DFT results

Calculations on AcRhPuO6 in P312, No. 149 with HSE06 yield a calculated energy gap of 1.78 eV.
With r2SCAN, we obtain for Sr2Rh3PtGe4 in P-4m2, No. 115 a n(Ge 4p) per atom summed over filled states of 2.9 and an EF-referenced center of mass of the occupied Ge 4p partial DOS of -3.51 eV.
With r2SCAN+rVV10 shifted to the HSE06 gap, we obtain for SmBr3 (samarium(III) bromide) in Cmcm, No. 63 a refractive index at 589 nm for light polarized along a of 2.18, a b-axis refractive index at 589 nm of 2.06 and a c-axis refractive index at 589 nm of 2.14.
With r2SCAN, we obtain for Y3TaPt12 in P4/mmm, No. 123 an abs. cross section per particle volume (small sphere in water, 400–700 nm) of 7.9 μm²/μm³ and an abs. cross section per particle volume (small sphere in water, 700–1350 nm) of 2.8 μm²/μm³.